Computed values

Crystal; Symmetry; Method; Reflectance (450 nm) [%]; Reflectance (550 nm) [%]; Reflectance (633 nm) [%]; Reflectance (650 nm) [%]
Sn₃GaPt₂Sr₂; Cm; DFT-r2SCAN; 46; 46; 47; 47